{"formula": "monoclinic InCuMg4", "sg": "C2/c", "case": "(001) facet, d_slab = 9.9 Å", "xc": "DFT-PBEsol", "work function [eV]": 3.61}
{"formula": "tetragonal GaBa", "sg": "I4/mmm", "case": "(100) facet, d_slab = 7.3 Å", "xc": "r²SCAN+D4+SOC", "work function [eV]": 2.85}
{"formula": "orthorhombic Mo8WTa3", "sg": "Immm", "xc": "DFT-PBEsol", "average DOS within approximately ±0.4 eV of the Fermi level [states/eV per atom]": 0.489}
{"formula": "ScZrN2", "sg": "R-3m", "case": "(11-20) surface, 8.0 Å film", "xc": "DFT-PBEsol", "calculated bandgap [eV]": 0.00}
{"formula": "KAgRuF6", "sg": "P312", "case": "neutral He interstitial, 27-atom cell", "xc": "DFT-r2SCAN", "largest host-atom relaxation distance [Å]": 0.347}
{"formula": "trigonal CrTa2S6", "sg": "P-31m", "xc": "DFT-r2SCAN", "net magnetization [μB/atom]": 0.22}
{"formula": "Cu2ZnSnS4", "sg": "Pmn21", "case": "Ag substituting for Zn, 1 in 4", "xc": "DFT-HSE06", "remark": "doubtful: it includes the strain energy of another functional's geometry", "ΔE_sub [eV]": 2.17}
{"formula": "orthorhombic ZnBeS2", "sg": "Pna21", "xc": "r²SCAN+D3(BJ)", "V/N [A^3/atom]": 16.6}
{"formula": "monoclinic BiRuSb", "sg": "P21/c", "xc": "DFT-r2SCAN", "remark": "doubtful: the gap is so narrow that the bands may be crossed or inverted", "calculated bandgap [eV]": 0.06}
{"formula": "monoclinic Sr6GeN2", "sg": "C2/m", "xc": "DFT-r2SCAN", "unit-cell parameter a [Å]": 13.45, "b-axis lattice constant [Å]": 5.334, "c [Å]": 9.414, "theoretical density [g/cm^3]": 3.649, "average distance from each atom to its closest neighbor [Å]": 2.626, "β (conventional cell) [°]": 122.4}
{"formula": "triclinic W2Ta2S7Te", "sg": "P1", "case": "point defect Nb_Ta (4-fold site), site fraction 1/4", "xc": "rVV10", "remark": "doubtful: it relaxed to a cell whose proportions differ from the given one's by over 8%", "average DOS within approximately ±0.4 eV of the Fermi level [states/eV per atom]": 0.493}
{"formula": "ScBiO3", "sg": "P-1", "case": "neutral O vacancy (next to 1 Bi and 1 Sc), 30-atom cell, from the pure elements", "xc": "WC", "remark": "doubtful: it includes the strain energy of another functional's geometry", "E_form [eV]": 3.43}